{"compound": "GdSiO", "space_group": "C2/m, no. 12", "system": "+2% uniaxial deformation along [11-20], cell otherwise fixed", "method": "PBEsol", "net moment [μB/atom]": 0.00}
{"compound": "MgAu2Al", "space_group": "Fm-3m, no. 225", "method": "r²SCAN", "density [g/cm³]": 11.11, "mean distance to the nearest neighbour [Å]": 2.786, "lattice constant a [Å]": 6.433, "mean distance from the Mg site to its 8 nearest neighbours [Å]": 2.786}
{"compound": "zinc-blende MgSe", "system": "(001) in-plane biaxial strain of +1.2%", "method": "PET-OMAD-S (machine-learned potential)", "energy relative to the unstrained cell [meV/atom]": 0.610, "mean in-plane stress, positive in tension [GPa]": 0.305}
{"compound": "ScZrV2P2", "space_group": "I4mm, no. 107", "method": "OFR2", "density of states within about 0.2 eV of the Fermi level [states/eV per atom]": 0.400}
{"compound": "ordered Mg0.25Cd0.5Hg0.25S", "space_group": "I-42m, no. 121", "method": "PBEsol", "elastic Debye temperature [K]": 216.1}
{"compound": "SrPdZnGa2", "space_group": "I-4m2, no. 119", "method": "GAM", "energy of formation [eV/atom]": -0.28}
{"compound": "ordered Ga0.75Al0.25Sb0.25P0.75", "space_group": "Pm, no. 6", "method": "MS-PBEl", "volume [Å³/atom]": 22.6}
{"compound": "AuIn3As2Te2", "space_group": "P-4m2, no. 115", "method": "r2SCAN+SOC", "volume [Å³/atom]": 30.8}
{"compound": "NaBaAgSnS4", "space_group": "I-4, no. 82", "system": "under an applied pressure of 3 GPa", "method": "r²SCAN", "calculated smallest direct gap [eV]": 2.141}
{"compound": "HfPtNiZn", "space_group": "F-43m", "system": "+2% biaxial strain in the (111) plane", "method": "WC", "density of states within about 0.2 eV of the Fermi level [states/eV per atom]": 0.576, "mean Fermi velocity [10⁵ m/s]": 5.085}
{"compound": "PbZrO3", "space_group": "P2_1/m, no. 11", "system": "under an applied pressure of 8 GPa", "experiment": "PbZrO3 (Pbam) at ambient pressure: electronic permittivity 4.8, refractive index 2.18 (at 589 nm, middle principal value)", "method": "r²SCAN", "lowest optical phonon at the zone centre (negative if imaginary) [cm⁻¹]": 56.70, "mean electronic relative permittivity": 5.953, "long-wavelength refractive index (mean over directions)": 2.440}
{"compound": "Ta2WV", "space_group": "P4/mmm, no. 123", "method": "r²SCAN", "energy of formation [eV/atom]": -0.03}
{"compound": "La2PTe", "space_group": "P4/mmm, no. 123", "method": "r²SCAN", "density of states within about 0.2 eV of the Fermi level [states/eV per atom]": 0.386, "mean Fermi velocity [10⁵ m/s]": 6.785, "Drude plasma energy (mean over directions) [eV]": 4.062, "Drude plasma energy (in the basal plane) [eV]": 4.109, "Drude plasma energy (along c) [eV]": 3.966, "resistivity times mean free path, ρλ (mean over directions) [10⁻¹⁶ Ω m²]": 21.46}
{"compound": "ordered Cs0.5Rb1.5Se", "space_group": "P-4m2, no. 115", "system": "lattice parameters set to CsRb3S2 values", "method": "HSEsol", "remark": "without LO-TO splitting", "top optical phonon [cm-1]": 128}
{"compound": "Hf2N2AtBr", "space_group": "C2/c, no. 15", "method": "vdW-DF2", "energy of formation [eV/atom]": -1.71}
{"compound": "Sc3Ni2Zn", "space_group": "P4/mmm, no. 123", "method": "HSE06", "remark": "without LO-TO splitting", "top optical phonon [cm-1]": 289}
{"compound": "Sr3GaO", "space_group": "Pm-3m, no. 221", "method": "MACE-MPA-0 (machine-learned potential)", "volume [Å³/atom]": 27.1}
{"compound": "HfZrCu", "space_group": "P4/mmm, no. 123", "method": "PBEsol", "shear modulus (Hill average) [GPa]": 55.56, "Young's modulus (Hill average) [GPa]": 145.2, "elastic constant C11 [GPa]": 203.7, "elastic constant C12 [GPa]": 72.74, "elastic constant C13 [GPa]": 101.0, "elastic constant C33 [GPa]": 168.2}
{"compound": "TaWMo2N4", "space_group": "P-3m1, no. 164", "system": "under an applied pressure of 12 GPa", "method": "PBEsol", "resistivity from phonons at 300 K (in the basal plane) [μΩ cm]": 9.127, "resistivity from phonons at 300 K (along c) [μΩ cm]": 40.62, "electron-phonon coupling constant λ": 0.566, "electrons' mean free path at 300 K [nm]": 7.096}
{"compound": "Sr2PbSnO6", "space_group": "P2_1/c, no. 14", "system": "under an applied pressure of 4 GPa", "method": "r²SCAN", "lowest optical phonon at the zone centre (negative if imaginary) [cm⁻¹]": 85.62}
{"compound": "CdAgGaSe2S", "space_group": "P1, no. 1", "system": "lattice parameters set to MgAgGaSe2S values", "method": "GW (G₀W₀@r2SCAN)", "calculated band gap [eV]": 1.14}
{"compound": "TiPtSSe3", "space_group": "P3m1, no. 156", "method": "BEEF-vdW", "remark": "doubtful: it relaxed to a cell whose proportions differ from the given one's by over 8%", "volume [Å³/atom]": 23.7}
{"compound": "MgHfCu2", "space_group": "P4/mmm, no. 123", "method": "PBEsol", "energy of formation [eV/atom]": -0.09}
{"compound": "Cs3RbCu2As2", "space_group": "Pm", "method": "r²SCAN", "mean distance from As to its 2 nearest neighbours [Å]": 2.321}